Computed values

Within DFT-PBEsol, a (101) slab of FePt5Zn4 [P4/mmm, no. 123] (d_slab = 11.1 Å) is found to have a near-Fermi-level density of states (DOS, window half-width ≈ 0.2 eV) of 0.457 states/eV per atom, a spin polarization near the Fermi level of -27.87 % and a maximum spin magnetic moment on a single atom of 3.095 μ_B.
Within MVS, CaCdV2O7 [C2] is found to have an average electron effective mass of 2.22 m₀.
Sn substituting for Hf (13-fold site) in Hf5Te4 [I4/m] (1 in 15) was studied in DFT-HSE06, where its near-Fermi-level density of states (DOS, window half-width ≈ 0.4 eV) equals 0.419 states/eV per atom.
Within SOGGA, a (0001) slab of Fe6ZrGe4 [R-3m, no. 166] (d_slab = 19.7 Å) (remark: not the ground state) is found to have a calculated energy gap of 0.00 eV.
Within DFT-r2SCAN, a (001) slab of Pt6Ni2Al [C2/m, no. 12] (d_slab = 7.7 Å) is found to have a magnetic moment per atom of 0.31 μB per atom.
Within DFT-r2SCAN, Ag2Cu [P4/mmm, no. 123] is found to have a lattice parameter a of 2.841 Å and a lattice constant c of 11.42 Å.
Within DFT-HSE06, a copper-for-cobalt substitution (Cu_Co) in cobalt distannide (CoSn2) [I4/mcm, no. 140] (site fraction 1/8) is found to have a substitution energy of -0.17 eV.
A (010) slab of Zr5C4N [Immm, no. 71] (d_slab = 9.3 Å) was studied in PET-OMat-S (machine-learned potential), where its γ_surf equals 1.47 J/m2.
Within DFT-r2SCAN, YScCu [I4mm, no. 107] is found to have an average volume per atom of 22.5 Å³ per atom.
Within HISS, cesium tetrahydroborate (CsBH4) [F-43m, no. 216] is found to have a calculated energy gap of 7.49 eV.
Within r²SCAN+SOC, a (110) slab of Rh3Pd [P4/mmm, no. 123] (d_slab = 7.6 Å) (remark: doubtful) is found to have a near-Fermi-level density of states (DOS, window half-width ≈ 0.2 eV) of 1.779 states/eV per atom.
Within PBEsol+DMFT, a (110) slab of WCrB2 [I41md, no. 109] (d_slab = 4.3 Å) is found to have a largest screened d-shell local moment in the paramagnetic phase of 0.360 μ_B, a maximum equal-time d-shell moment of 1.980 μ_B and a QP mass enhancement of 1.286.